Simulation summary

orthorhombic C12H13ClN2O [Pmn2_1] | r²SCAN+rVV10 | atomic volume 9.9 A^3/atom
Ag2CdMnBr6 [R3] | r²SCAN+U+rVV10 | atomic volume 26.5 A^3/atom
monoclinic KLi2UBr6 [C2/c] | r²SCAN+U | atomic volume 36.5 A^3/atom
hexagonal KLa2S3 [P6_3/mmc] | r²SCAN+rVV10 | atomic volume 27.4 A^3/atom
orthorhombic Ti2WSi6 [C222] | DFT-r2SCAN | atomic volume 13.7 A^3/atom
monoclinic KBeP [C2/m] | DFT-r2SCAN | atomic volume 22.7 A^3/atom
monoclinic K2Hg3Ge2Te8 [C2] | r²SCAN+rVV10 | atomic volume 35.5 A^3/atom
orthorhombic Y3Ag5Al6 [Immm] | DFT-r2SCAN | atomic volume 19.4 A^3/atom
TiWC2 [R-3m] | DFT-r2SCAN | atomic volume 10.2 A^3/atom
YB3O6 [Ibam] | DFT-r2SCAN | atomic volume 9.8 A^3/atom
SrCaLa2Ru [P4/mmm] | DFT-r2SCAN | atomic volume 36.7 A^3/atom
hexagonal In3Sb [P6_3/mmc] | r²SCAN+rVV10 | atomic volume 26.9 A^3/atom
Ni2AuIn4 [R-3m] | DFT-r2SCAN | atomic volume 19.7 A^3/atom
Pd13Te2 [P-1] | DFT-r2SCAN | atomic volume 15.8 A^3/atom
monoclinic La4Ni2Zn3 [P2/m] | DFT-r2SCAN | atomic volume 23.4 A^3/atom
monoclinic Ba3Pt2O7 [Cc] | DFT-r2SCAN | atomic volume 16.2 A^3/atom
orthorhombic Ca3Pt3Ga8 [Immm] | DFT-r2SCAN | atomic volume 18.7 A^3/atom
tetragonal Sc5Mg2Cu2Ag [P4/mbm] | DFT-r2SCAN | atomic volume 21.0 A^3/atom
Ag2AuZn4 [Cmmm] | DFT-r2SCAN | atomic volume 16.6 A^3/atom
KInZrCl6 [P-31c] | r²SCAN+rVV10 | atomic volume 31.1 A^3/atom
cubic Zr3Cu3O [Fd-3m] | DFT-r2SCAN | atomic volume 14.8 A^3/atom
tetragonal Zr2CrIr2CuAl2 [P-4m2] | DFT-r2SCAN | atomic volume 15.7 A^3/atom
AuV2O6 [C2/c] | r²SCAN+U | atomic volume 14.4 A^3/atom
tetragonal Sc5PdAu4 [P4/mmm] | DFT-r2SCAN | atomic volume 19.1 A^3/atom